cubic IrCo$_2$ in Fd$\bar{3}$m | BEEF-vdW | elastic stiffness coefficient c$_{44}$ 93.40 GPa | largest on-site spin moment 1.868 μB | ν$_H$ 0.329 | longitudinal sound velocity v$_l$ (polycrystalline) 5.028 km s⁻¹ | transverse wave speed c$_T$ in a polycrystalline solid 2.537 km s⁻¹ | θ$_D$ from elastic constants 366.0 K
tetragonal Pt$_3$Ge in I4/mcm, at 3 GPa | vdW-DF-cx (remark: doubtful: the average over energy may be far from the value at the Fermi level itself, and can even change the other way) | mean density of states in a window of roughly ±0.2 eV centred on E$_F$ 0.258 states/eV per atom
triclinic C$_8$H$_6$N$_2$O$_2$S$_4$ in P$\bar{1}$, at 1.5 GPa | HSE06+D3(BJ) | computed E$_g$ 1.7 eV
cubic Mg$_6$TiS$_8$ in Fm$\bar{3}$m | HSE06 hybrid DFT | enthalpy of formation -1.5 eV per atom
hexagonal NiAuCu$_3$In in P$\bar{6}$m2 | PET-OMat-S (machine-learned potential) | enthalpy of formation 0.0 eV per atom
delafossite PdCoO2 in R-3m, +1.5% shear strain between [1-100] and [0001] | r2SCAN+rVV10 | mean density of states in a window of roughly ±0.2 eV centred on E$_F$ 0.118 states/eV per atom | strain-induced change in total energy 0.429 meV/atom | shearing stress (τ) 0.907 GPa
tetragonal LaFe$_4$Al$_8$ in I4/mmm, at 5 GPa | DFT (PBEsol) | compression modulus 145 GPa
hexagonal BaAl$_2$Ga$_2$O$_7$ in P6$_3$/m, at 4.5 GPa | r2SCAN+rVV10 | direction-averaged hole mass m$_h$ (harmonic mean) 2.168 m_e